Q: What does optB88-vdW//rev-vdW-DF2 give for the bond scission of adsorbed CH3CCH that gives CH3CC* and H* on molybdenum (321) (remark: not checked against measurements)?
A: The reaction energy with each species adsorbed separately is -0.29 eV.

Task: estimate the rev-vdW-DF2 result for the reaction HCO* → CO* + H* on Ru(0001) (remark: not checked against measurements).
Answer: reaction energy with each species adsorbed separately -1.04 eV